HSE06 on r2SCAN geometries gives a Zn atom (neighbours O at 1.97, 1.98, 2.16 and 2.33 Å; H at 1.68 Å; nearest metal Zn at 2.85 Å; 1.68 Å from the defect) at interstitial H (charge -1; as H on metal; nearest metals Zn at 1.7 Å, Zn at 1.9 Å, Zn at 2.1 Å, Ga at 2.7 Å and Zn at 2.7 Å) in InGaZnO₄ in a low-density amorphous state at 5.53 g/cm³ (remark: such values missed their lab check; a learned potential made the glass; usually not the lowest form at this charge) an electric quadrupole interaction constant C_Q(⁶⁷Zn) of 15.4 MHz and a η_Q of 0.68.